First-principles data

- monoclinic ZrO2 (P21/c), Cl on O's site next to Y on Zr's site, charge -1, spin 1/2, on the O site with 3 Zr at a mean 2.09 Å, about C1 symmetry, nucleus: Zr with 6 O at 2.09 to 2.29 Å and 1 Cl at 2.46 Å, with the most spin: DD-PBE0 on HSE06 geometries (remark: not checked against measurements) e²qQ/h (⁹¹Zr) -27.8 MHz
- clean Ta(110), ordered monolayer of the carboxylic acid C12H22O2 (R-COOH → RCOO* + ½ H2, R = undec-10-enyl), molecular coverage 3.72 nm⁻², 2 per periodic cell: rev-vdW-DF2 (remark: this kind of calculation missed its lab check; a carboxylate has bent over, and binds through its carbon too) adlayer thickness from the outermost atom of the uncoated surface to that of the adsorbates, disregarding hydrogen 11.2 angstrom